r2SCAN predicts that Hf on the Al site complexed with Si on the Al site in sapphire (Al2O3) (charge 0, C3 symmetry, atom: the defect's Si, with 3 O as neighbours) has a highest single-atom vibrational wavenumber with all other atoms frozen of 543 cm⁻¹, a ν̃_E (intermediate-stiffness axis, all other atoms fixed) of 533 cm⁻¹ and an Einstein wavenumber along the softest principal axis (all other atoms fixed) of 532 cm⁻¹.

PBEsol at r2SCAN's lattice predicts that P on C's site next to vanadium (V, which isn't a vacancy) on Si's site in 4H-SiC [P63mc] (4H polytype, charge +1, Cs but nearly C3v symmetry, atom: the defect's P, with 3 Si and 1 V as neighbours) has a highest single-atom vibrational wavenumber with all other atoms frozen of 432 cm⁻¹.

r2SCAN gives B on the Al site complexed with Be on the Al site in AlN (charge 0, C1 symmetry, atom: the defect's Be, with 3 N as neighbours) a highest single-atom vibrational wavenumber with all other atoms frozen of 673 cm⁻¹, a ν̃_E (intermediate-stiffness axis, all other atoms fixed) of 661 cm⁻¹ and an Einstein wavenumber along the softest principal axis (all other atoms fixed) of 509 cm⁻¹.

r2SCAN predicts that Be on the In site complexed with Si on the In site in InP (charge 0, Cs symmetry, atom: the defect's Be, with 4 P as neighbours) (remark: further local modes may be missing; the cell may be too small) has a highest single-atom vibrational wavenumber with all other atoms frozen of 443 cm⁻¹, a ν̃_E (intermediate-stiffness axis, all other atoms fixed) of 410 cm⁻¹ and an Einstein wavenumber along the softest principal axis (all other atoms fixed) of 328 cm⁻¹.

r2SCAN predicts that Be on the Ga site complexed with Sn on the Ga site in β-Ga2O3 [C2/m, #12] (charge 0, at a 4-fold site of Ga and a 6-fold site of Ga, Cs symmetry, atom: the defect's Be, with 4 O as neighbours) has a highest single-atom vibrational wavenumber with all other atoms frozen of 716 cm⁻¹, a ν̃_E (intermediate-stiffness axis, all other atoms fixed) of 634 cm⁻¹ and an Einstein wavenumber along the softest principal axis (all other atoms fixed) of 427 cm⁻¹.

RPBE at r2SCAN's lattice predicts that the B self-interstitial in zinc-blende BN (charge +3, Td symmetry, atom: the defect's B, with 4 N and 6 B as neighbours) has a highest single-atom vibrational wavenumber with all other atoms frozen of 808 cm⁻¹.

PBEsol at r2SCAN's lattice gives Ga on Ge's site next to Si on Ge's site in rutile GeO2 [P42/mnm] (charge -1, C2v symmetry, atom: the defect's Si, with 6 O as neighbours) a highest single-atom vibrational wavenumber with all other atoms frozen of 575 cm⁻¹.

r2SCAN predicts that N on the O site complexed with N on the O site in cubic Y2O3 (charge +3, C1 symmetry, atom: the other of the defect's two N, with 1 N and 3 Y as neighbours) has a highest single-atom vibrational wavenumber with all other atoms frozen of 1338 cm⁻¹, a ν̃_E (intermediate-stiffness axis, all other atoms fixed) of 362 cm⁻¹ and an Einstein wavenumber along the softest principal axis (all other atoms fixed) of 168 cm⁻¹.

r2SCAN gives Al on Hf's site next to Si on Hf's site in HfO2 [Pca21] (charge -1, C1 symmetry, atom: the defect's Si, with 4 O as neighbours) a highest single-atom vibrational wavenumber with all other atoms frozen of 652 cm⁻¹, a ν̃_E (intermediate-stiffness axis, all other atoms fixed) of 623 cm⁻¹ and an Einstein wavenumber along the softest principal axis (all other atoms fixed) of 546 cm⁻¹.